Calculated properties

| Formula | Symmetry | Functional | Result |
|---|---|---|---|
| CoRuRh6 | #123 | DFT (r2SCAN) | n(Co 3d) per atom summed over filled states 7.6; occupied Co 3d band centre relative to E_F -2.78 eV; n(Ru 4d) per atom summed over filled states 7.1; occupied Ru 4d band centre relative to E_F -3.18 eV; n(Rh 4d) per atom summed over filled states 8.2; occupied Rh 4d band centre relative to E_F -3.13 eV |
| Rb2CoAuO4 | #38 | r2SCAN+U | n(O 2p) per atom summed over filled states 5.0; band center ε_2p − E_VBM of occupied O states -2.25 eV |
| ordered Zr3In0.5Ga0.5 | #200 | DFT (r2SCAN) | n(Ga 4s) per atom summed over filled states 1.2; occupied Ga 4s band centre relative to E_F -6.73 eV; n(Ga 4p) per atom summed over filled states 2.5; occupied Ga 4p band centre relative to E_F -2.29 eV |
| La4Ir | #141 | DFT (r2SCAN) | n(La 5d) per atom summed over filled states 2.2; occupied La 5d band centre relative to E_F -1.38 eV; n(La 4f) per atom summed over filled states 0.1; occupied La 4f band centre relative to E_F -1.70 eV; n(Ir 5d) per atom summed over filled states 7.9; occupied Ir 5d band centre relative to E_F -3.05 eV |
| Zr5FeBi3 | #189 | DFT (r2SCAN) | n(Bi 6p) per atom summed over filled states 3.5; occupied Bi 6p band centre relative to E_F -3.64 eV |
| Sb3O2F5 | #13 | r2SCAN+rVV10 | n(Sb 5s) per atom summed over filled states 1.6; band center ε_5s − E_VBM of occupied Sb states -5.42 eV; n(Sb 5p) per atom summed over filled states 1.3; band center ε_5p − E_VBM of occupied Sb states -3.51 eV; n(O 2p) per atom summed over filled states 5.0; band center ε_2p − E_VBM of occupied O states -3.03 eV |
| SrZn2Ga | #38 | DFT (r2SCAN) | n(Zn 3d) per atom summed over filled states 10; occupied Zn 3d band centre relative to E_F -7.49 eV; n(Ga 4s) per atom summed over filled states 1.5; occupied Ga 4s band centre relative to E_F -6.10 eV; n(Ga 4p) per atom summed over filled states 3.1; occupied Ga 4p band centre relative to E_F -2.46 eV |
| AgAuIn2 | #38 | DFT (r2SCAN) | n(Ag 4d) per atom summed over filled states 9.8; occupied Ag 4d band centre relative to E_F -5.28 eV; n(Au 5d) per atom summed over filled states 9.6; occupied Au 5d band centre relative to E_F -4.86 eV; n(In 5s) per atom summed over filled states 1.4; occupied In 5s band centre relative to E_F -5.10 eV |
| RbAgCl2 | #63 | r2SCAN+rVV10 | n(Rb 4p) per atom summed over filled states 6.0; band center ε_4p − E_VBM of occupied Rb states -9.81 eV; n(Ag 4d) per atom summed over filled states 9.9; band center ε_4d − E_VBM of occupied Ag states -2.09 eV; n(Cl 3p) per atom summed over filled states 5.7; band center ε_3p − E_VBM of occupied Cl states -2.58 eV |
| La2AgZn | #225 | DFT (r2SCAN) | n(Zn 3d) per atom summed over filled states 9.9; occupied Zn 3d band centre relative to E_F -7.17 eV |
| Y3Mg3PtCuZn | #174 | DFT (r2SCAN) | n(Zn 3d) per atom summed over filled states 9.9; occupied Zn 3d band centre relative to E_F -7.19 eV |
| La2FeN3 | #15 | DFT (r2SCAN) | n(La 5d) per atom summed over filled states 1.4; band center ε_5d − E_VBM of occupied La states -2.48 eV; n(La 4f) per atom summed over filled states 0.2; band center ε_4f − E_VBM of occupied La states -1.59 eV; n(Fe 3d) per atom summed over filled states 6.1; band center ε_3d − E_VBM of occupied Fe states -3.43 eV |